DFT results

Mg3Y3Rh2Zn (P31m, No. 157) by r2SCAN+SOC => density of states within about 0.4 eV of the Fermi level 0.616 states/eV per atom
Sc4PtPd2Zn (C2/m, No. 12) by HSE06 hybrid DFT => density of states within about 0.4 eV of the Fermi level 0.504 states/eV per atom
IrCo8Ni3 (P3m1, No. 156) by EV93 => density of states within about 0.4 eV of the Fermi level 1.020 states/eV per atom, spin polarisation near the Fermi level -58.83 %, largest spin moment on one atom 1.832 μB
YCuAl2 (C2/m, No. 12), neutral O interstitial, 36-atom supercell by GGA-PBEsol => density of states within about 0.4 eV of the Fermi level 0.484 states/eV per atom
La3SeS2 (P-3m1, No. 164), neutral vacant S site, 24-atom supercell by TM => density of states within about 0.4 eV of the Fermi level 0.605 states/eV per atom
ScPd2Zn3 (P6/mmm), Cd substituting for Zn, 1 in 18 by GGA-PBEsol => density of states within about 0.4 eV of the Fermi level 0.544 states/eV per atom
CaZn3Al (I4mm, No. 107) by r2SCAN+rVV10 => density of states within about 0.4 eV of the Fermi level 0.390 states/eV per atom
A15 Mo3Pt (Pm-3n, No. 223) by r2SCAN meta-GGA => density of states within about 0.4 eV of the Fermi level 0.930 states/eV per atom, shear modulus (Hill average) 90.72 GPa, Young's modulus (Hill average) 246.0 GPa, elastic constant C11 519.2 GPa, elastic constant C12 167.7 GPa, elastic constant C44 56.32 GPa
SrZn3Ga9 (P-1, No. 2), neutral vacant Ga site (next to 8 Ga, 2 Sr and 2 Zn), 26-atom supercell by HSE06 hybrid DFT => density of states within about 0.4 eV of the Fermi level 0.311 states/eV per atom
PtNi6Sn (P-6m2), neutral Ni vacancy (site 1 of 2), 24-atom cell by r2SCAN meta-GGA => density of states within about 0.4 eV of the Fermi level 1.065 states/eV per atom, spin polarisation near the Fermi level -55.77 %, net spin moment of the cell 9.838 μB, largest spin moment on one atom 0.628 μB
Nb2Pt (C2/m, No. 12) by r2SCAN meta-GGA => density of states within about 0.4 eV of the Fermi level 0.737 states/eV per atom
Y2RuIr3Si4 (C222), In substituting for Si (site 2 of 3), 1 in 12 by r2SCAN+SOC => density of states within about 0.4 eV of the Fermi level 0.450 states/eV per atom
Sc2TeSe (P-6m2, No. 187), neutral C interstitial, 48-atom supercell by DFT-LDA => density of states within about 0.4 eV of the Fermi level 0.704 states/eV per atom
Ni2GaSi (P4/mmm, No. 123) by HSE06 hybrid DFT => density of states within about 0.4 eV of the Fermi level 0.180 states/eV per atom
Sr2CaCu2 (P4/mbm), Cd substituting for Ca, 1 in 6 by GGA-PBEsol => density of states within about 0.4 eV of the Fermi level 0.630 states/eV per atom
Pt11Al5 (P2/m, No. 10), neutral vacant Pt site (site 1 of 7), 32-atom supercell by r2SCAN+SOC => density of states within about 0.4 eV of the Fermi level 0.339 states/eV per atom
TiMo3Se8 (Pmm2, No. 25) by r2SCAN+rVV10 => density of states within about 0.4 eV of the Fermi level 0.327 states/eV per atom
Zr3Ni4Si4 (Immm, No. 71) by r2SCAN meta-GGA => density of states within about 0.4 eV of the Fermi level 0.378 states/eV per atom
L12 TiIr3 (Pm-3m, No. 221), Au on the Ir site, sublattice concentration 1/24 by HSE06 hybrid DFT => density of states within about 0.4 eV of the Fermi level 0.472 states/eV per atom
NiCu3 (C2/m), neutral He interstitial, 32-atom cell by SCAN+rVV10 => density of states within about 0.4 eV of the Fermi level 0.444 states/eV per atom
Sn4Ge3Si3 (Imm2, No. 44), As on the Sn site (site 2 of 4), 25% As-doped by DFT-LDA => density of states within about 0.4 eV of the Fermi level 0.231 states/eV per atom
Pt2Al3 (P-3m1, No. 164), Bi on the Pt site, sublattice concentration 1/12 by AM05 => density of states within about 0.4 eV of the Fermi level 0.247 states/eV per atom
ZrTiTe4 (P2/m, No. 10) by r2SCAN meta-GGA => density of states within about 0.4 eV of the Fermi level 0.389 states/eV per atom
Sc2Mn3Al (R-3m, No. 166) by r2SCAN+SOC => density of states within about 0.4 eV of the Fermi level 0.847 states/eV per atom
YCu3Ga2 (P6/mmm), Zn substituting for Ga, 1 in 12 by EV93 => density of states within about 0.4 eV of the Fermi level 0.477 states/eV per atom
LaZrN2 (R-3m) by DFT-LDA => density of states within about 0.4 eV of the Fermi level 0.284 states/eV per atom
Y2PdCu3Ga4 (P-4m2, No. 115), neutral vacant Ga site (site 3 of 3), 30-atom supercell by r2SCAN meta-GGA => density of states within about 0.4 eV of the Fermi level 0.466 states/eV per atom
SrCu2O3 (Cmmm, No. 65) by AM05 => density of states within about 0.4 eV of the Fermi level 0.314 states/eV per atom
Ba11Sr3 (C2/m, No. 12), La on the Sr site (12-fold site), sublattice concentration 1/6 by AM05 => density of states within about 0.4 eV of the Fermi level 1.360 states/eV per atom
ZrCu2Ga (Fm-3m) by rev-vdW-DF2 => density of states within about 0.4 eV of the Fermi level 0.301 states/eV per atom
Ta2NbWS8 (P3m1), neutral W vacancy, 48-atom cell by HSE06 hybrid DFT (remark: doubtful: the cells may differ in a second way, such as a distortion that only some of them made, so their differences needn't come from the stated change) => density of states within about 0.4 eV of the Fermi level 0.473 states/eV per atom
rock-salt InN (Fm-3m) by GGA-PBEsol => density of states within about 0.4 eV of the Fermi level 0.146 states/eV per atom, shear modulus (Hill average) 104.7 GPa, Young's modulus (Hill average) 262.9 GPa, elastic constant C11 287.8 GPa, elastic constant C12 124.7 GPa, elastic constant C44 123.8 GPa